Simulation summary

BaMnGaF$_{7}$ [C2/c], neutral Ga vacancy defect, in the gallium-rich limit by r²SCAN → ΔE$_{f}$ 5.4 eV
AlGeO$_{3}$ [P-31m] by derived from a search for surface states (r2SCAN) → bulk bandgap retention at the surface with a semilocal functional 0.00 %
La$_{6}$Fe$_{13}$Al [I4/mcm] by r²SCAN → modulus of rigidity 19 GPa, Young modulus 51 GPa
MgZrN$_{2}$ [R-3m] by r2SCAN+rVV10 → B$_{0}$ 193 GPa
Ti$_{2}$PSe$_{2}$(0001) surface [R-3m] by r2SCAN+rVV10 → WF 5.5 eV
Ni$_{3}$Sn$_{4}$(510) surface [C2/m], spin polarization neglected by r²SCAN → WF 4.5 eV
Mg$_{2}$PtCu$_{3}$ [R-3m] by r²SCAN → mass density 8.20 g cm⁻³, energy above the lowest-energy combination of other phases -6 meV/atom, cohesive energy 3.84 eV atom⁻¹, D(E$_{F}$) 0.26 per eV per atom
Pb$_{2}$Y$_{2}$O$_{7}$(110) surface [Fd-3m] by r²SCAN → ionisation energy 6.0 eV
MoRu$_{3}$ [P6$_{3}$/mmc] by PBEsol → B$_{0}$ 329 GPa
orthorhombic perovskite calcium hafnate by r²SCAN → self-trapping energy E$_{ST}$ of a hole 0.661 eV, single-particle level of the hole polaron measured from the VBM 1.89 eV
ordered Mn$_{3}$Ge$_{0.5}$Si$_{0.5}$ [C2/m] by r²SCAN → mass density 6.65 g cm⁻³, energy above the lowest-energy combination of other phases 38 meV/atom, cohesive energy 3.67 eV atom⁻¹, D(E$_{F}$) 0.71 per eV per atom
SmAgO2 [R-3m], (01-12) surface by the study of adsorption in HSE06+D4 (starting from r2SCAN's structures) → adsorption energy ΔE_H calculated with HSE06+D4 0.105 eV
CaB$_{4}$S$_{7}$ [Pmn2$_{1}$] by r²SCAN → cell volume per atom 16 Å3/atom
EuCu$_{2}$Al$_{3}$ [P6/mmm] by r²SCAN → cell volume per atom 17 Å3/atom
Ti2V4O9 [P-3c1] by r2SCAN+U → formation energy per atom -2.8 eV atom⁻¹
Ba$_{2}$InO$_{3}$Br [P4/nmm] by HSE06 → computed min. direct gap 3.80 eV, computed band gap including spin-orbit coupling 3.26 eV